Calculated properties

LDA run on Hf2IrAl3 (P6_3/mmc, No. 194), (10-10) face, 4.5 Å film finished: average DOS within approximately ±0.2 eV of the Fermi level = 1.086 states/eV per atom
r2SCAN+rVV10 run on NiCu5 (P-3m1, No. 164), (11-20) face, 3.8 Å film (remark: doubtful) finished: average DOS within approximately ±0.2 eV of the Fermi level = 0.463 states/eV per atom
HSE06 run on HfTaC2 (P4/nmm, No. 129) finished: average DOS within approximately ±0.2 eV of the Fermi level = 0.213 states/eV per atom
PBEsol run on VAu3 (P63/mmc), (10-10) surface, 9.9 Å film (remark: not the ground state) finished: average DOS within approximately ±0.2 eV of the Fermi level = 1.091 states/eV per atom, electron spin polarization in an energy window around EF = 56.37 %, largest on-site spin moment = 2.227 μB